First-principles data

Fe2Rh (space group Fd-3m) by r2SCAN meta-GGA → a 6.736 Å, ρ 9.328 g/cm^3, mean nearest-neighbor separation 2.518 Å
Pd8Te (space group I4/mmm, No. 139) by r2SCAN meta-GGA → a 8.318 Å, lattice parameter c 4.052 Å, ρ 11.60 g/cm^3, mean nearest-neighbor separation 2.760 Å, minimum first-shell coordination distance d_min of Pd 2.757 Å, longest Pd–X distance (X = first-shell neighbor) 2.835 Å
Ag3LiI4 (space group I-42m, No. 121), (001) in-plane biaxial strain of +2% by r2SCAN meta-GGA → a 6.666 Å, lattice parameter c 12.63 Å, ρ 4.961 g/cm^3, mean nearest-neighbor separation 2.809 Å, minimum first-shell coordination distance d_min of I 2.782 Å, longest I–X distance (X = first-shell neighbor) 2.858 Å
Al2Ru3Mo (space group P4/mmm, No. 123) by r2SCAN meta-GGA → a 3.011 Å, lattice parameter c 9.115 Å, ρ 9.106 g/cm^3, mean nearest-neighbor separation 2.598 Å, average distance between Ru and its 13 nearest neighbours 2.767 Å
Ga2PdNiTi2 (space group P-6m2, No. 187), external pressure of 12 GPa by DFT (PBEsol) → a 4.219 Å, lattice parameter c 5.115 Å, ρ 8.432 g/cm^3, mean nearest-neighbor separation 2.456 Å, Ni-site bond length averaged over the 11 nearest neighbours 2.622 Å
LaY2LuO6 (space group P3m1) by HSE06 hybrid DFT → a 3.703 Å, lattice parameter c 11.79 Å, ρ 6.969 g/cm^3, mean nearest-neighbor separation 2.296 Å
Zn2MgO3 (space group I-4m2, No. 119), (001) in-plane biaxial strain of +1% by r2SCAN meta-GGA → a 3.269 Å, lattice parameter c 13.34 Å, ρ 4.730 g/cm^3, mean nearest-neighbor separation 1.973 Å, minimum first-shell coordination distance d_min of O 1.965 Å, longest O–X distance (X = first-shell neighbor) 1.984 Å
Mo2Ti2Se5Te3 (space group P3m1, No. 156), (0001) in-plane biaxial strain of +3% by r2SCAN+rVV10 → a 3.583 Å, lattice parameter c 26.36 Å, ρ 6.038 g/cm^3, mean nearest-neighbor separation 2.622 Å, minimum first-shell coordination distance d_min of Mo 2.582 Å, longest Mo–X distance (X = first-shell neighbor) 2.742 Å